DFT results

crystal  system  method  remark  isotropic ¹¹⁵In hyperfine coupling [MHz]  principal ¹¹⁵In hyperfine value (smallest in size) [MHz]  principal ¹¹⁵In hyperfine value (middle in size) [MHz]  principal ¹¹⁵In hyperfine value (largest in size) [MHz]
am-InGaZnO4  In atom (neighbours O at 2.06, 2.08, 2.11, 2.14 and 2.17 Å; nearest metal Ga at 3.07 Å; 3.7 Å from the defect) at an O vacancy (charge +1; the missing O was bonded to 1 In, 2 Ga and 1 Zn; nearest metals Ga at 1.8 Å, Zn at 2.1 Å, In at 2.3 Å, Ga at 2.3 Å and Ga at 3.4 Å)  HSE06 on r2SCAN geometries  not checked against measurements; a learned potential made the glass; it may ionize in a larger cell; this method's Ga and In couplings were 30 to 70% too small in two measured radicals; the isotropic part lacks core polarization; this form is never the stable one in HSE06  74.4  73.8  74.2  75.2